First-principles data

With PET-OMat-S (machine-learned potential), we obtain for Nb4Ga3 in I4/mmm a formation energy of -0.16 eV/atom. Calculations on HfSn4S8Se2 in P3m1 with hybrid DFT (HSE06) (remark: doubtful: it includes the strain energy of another functional's geometry) yield a formation energy of -0.64 eV/atom. Calculations on Cs2TlBr3 in Immm, no. 71 with PET-OMAD-S (machine-learned potential) yield a formation energy of -1.54 eV/atom. Calculations on HfTi3S8 in C2/m, no. 12 with SCAN (remark: doubtful: it includes the strain energy of another functional's geometry) yield a formation energy of -1.46 eV/atom. With hybrid DFT (HSE06), we obtain for Ag3In2 in C2/m, no. 12 a formation energy of 0.01 eV/atom. With DFT (r2SCAN), we obtain for Y4PSb3 in Cmmm, no. 65 a formation energy of -1.48 eV/atom. With DFT (PBEsol), we obtain for FeZn6Ga6 in C2/m, no. 12 a formation energy of -0.01 eV/atom. Calculations on Au3SiTe4 in I-42m, no. 121 with hybrid DFT (HSE06) (remark: doubtful: it includes the strain energy of another functional's geometry) yield a formation energy of -0.07 eV/atom. With DFT (PBEsol), we obtain for CdZn2O3 in P3m1, no. 156 a formation energy of -1.29 eV/atom. With PET-OMat-S (machine-learned potential), we obtain for HgZnSeTe in R3m, no. 160 a formation energy of -0.36 eV/atom. Calculations on Cs3TaSe4 in I-42m with rSCAN yield a formation energy of -1.24 eV/atom. Calculations on GaBPAs in Pmm2, no. 25 with PET-MAD-S 1.6 (machine-learned potential) yield a formation energy of -0.18 eV/atom. With SevenNet-l3i5 (machine-learned potential), we obtain for WVSSe2Te in P3m1, no. 156 (remark: doubtful: it includes the strain energy of another functional's geometry) a formation energy of -0.52 eV/atom. With hybrid DFT (HSE06), we obtain for KAgC2 in P42/mmc a formation energy of 0.36 eV/atom. Calculations on Ti2Rh2CoCuAl2 in P-4m2, no. 115 with hybrid DFT (HSE06) yield a formation energy of -0.88 eV/atom. With DFT (LDA), we obtain for Bi4Se3Te3 in R3m, no. 160 a formation energy of -0.32 eV/atom. Calculations on ScBr2I in C2/m, no. 12 with rev-vdW-DF2 yield a formation energy of -1.88 eV/atom. Calculations on SnSiGe2 in Amm2, no. 38 with DFT (LDA) (remark: doubtful: it includes the strain energy of another functional's geometry) yield a formation energy of 0.06 eV/atom. Calculations on TiCuFeAl in F-43m, no. 216 with DFT (PBEsol) yield a formation energy of -0.33 eV/atom. With DFT (PBEsol), we obtain for CoCu3 in Cmmm, no. 65 a formation energy of 0.12 eV/atom. With DFT (r2SCAN), we obtain for Nb2Co4Pt3 in P-3m1, no. 164 (remark: doubtful) a formation energy of -0.28 eV/atom. With MS-PBEl, we obtain for Nb3CrC3 in R3m, no. 160 (remark: doubtful: it includes the strain energy of another functional's geometry) a formation energy of -0.41 eV/atom. Calculations on Nb3VN5 in Cm, no. 8 with MACE-MPA-0 (machine-learned potential) yield a formation energy of -0.94 eV/atom. With DFT (LDA), we obtain for BaLaNS in Pca2_1, no. 29 (remark: doubtful: it includes the strain energy of another functional's geometry) a formation energy of -1.77 eV/atom.